Computed values

| Formula | Method | Remark | Activation barrier relative to the adsorbed reactant [eV] |
|---|---|---|---|
| surface reaction CHCHCHCHCHCC_ads → CCHCHCHCHCC_ads + H_ads on single-crystal Mo(110) | r²SCAN+rVV10//rev-vdW-DF2 | the same calculation in rev-vdW-DF2 missed its lab check | 0.53 |
| surface reaction RuCl(CO)<sub>3</sub>_ads → Ru(CO)<sub>3</sub>_ads + Cl_ads on single-crystal Ru(0001) | rev-vdW-DF2 | this method missed its lab check | 0.02 |